Computed values

Compound	Space group	Functional	Real part of the dielectric function at 633 nm	Imaginary part of the dielectric function at 633 nm
HfTi2Al5	I4/mmm	r²SCAN	-0.14	28
Ni₃Pd₂Ga₈	Cmmm, #65	r²SCAN	-6.1	11
LaRh2Al10	Cmcm	r²SCAN	-0.42	34
TaPt₃	Pmmn, #59	r²SCAN	14	22
ordered Sc₃SbTe₁.₅Se₀.₅	C2/m, #12	r²SCAN	4.5	7.7
Y3Pd7As4	C2/m	r²SCAN	4.6	15
Sc5Mg2Ir2Au	P4/mbm	r²SCAN	-4.8	16
Pd4CuGa	Cmmm	r²SCAN	-9.2	15
Ta5Ga3	I4/mcm	r²SCAN	4.8	21
Pd₂Al₅	C2/c, #15	r²SCAN	1.0	27
Na2Ag3Zn	R-3m	r²SCAN	-19	8.1
Y₅IrAu₄	P4/mmm, #123	r²SCAN	-2.8	6.4